DFT results

At the DFT (r2SCAN) level, Nd2Zn5Sn [Cmcm] shows a field gradient Vzz (Sn) of -5.69 ×10²¹ V/m² and a field gradient's asymmetry (Sn) of 0.34.
At the hybrid DFT (HSE06) level, Rb3NaCe2S6 [C2/m] shows a theoretical least direct gap of 2.54 eV and a theoretical band gap with spin-orbit coupling of 2.39 eV.
At the r²SCAN+U level, FrZnCrF6 [Imma] shows a theoretical band gap of 3.61 eV.
According to r²SCAN+rVV10, Sr4Sb2O [P21/m] has a volume of 32.7 Å³/atom.
At the r²SCAN+U level, Ca5Mn8O13 [R3m] shows a volume of 12.0 Å³/atom.
According to DFT (r2SCAN), Rh2IrInB [P4/mmm] has a nearest neighbours (Ir–B) of 2.06 Å, a nearest neighbours (Rh–B) of 2.06 Å and a nearest neighbours (Rh–In) of 2.91 Å.
At the hybrid DFT (HSE06) level, Cs2MgU2Te6 [C2/m] shows a theoretical band gap of 1.88 eV.
According to DFT (r2SCAN), Sr2Pt4AlSi3 [P-4m2] has a shear modulus of 37.0 GPa, a Young's modulus of 101 GPa, a Poisson ratio of 0.36, a density of 9.53 g/cm³, a hydrostatic bulk modulus of 122 GPa and a universal anisotropy index of 1.9.
According to DFT (r2SCAN), Hf6Os7Al16 [Fm-3m] has a permittivity at 633 nm (ε1) of -0.02 and a permittivity at 633 nm (ε2) of 16.
According to r²SCAN shifted to the HSE06 gap, Cs3TlNp2O9 [P-3m1] has a refractive index at 589 nm (across c) of 2.35 and a refractive index at 589 nm (along c) of 2.36.
According to DFT (r2SCAN), ScMnB4 [P6/mmm] has a states at the Fermi level per eV per atom of its element (Sc 3d) of 0.36, a states at the Fermi level per eV per atom of its element (Mn 3d) of 0.65 and a states at the Fermi level per eV per atom of its element (B 2p) of 0.15.
According to DFT (r2SCAN), Ce2Ni5B4 [C2/m] has a bulk modulus of 144 GPa.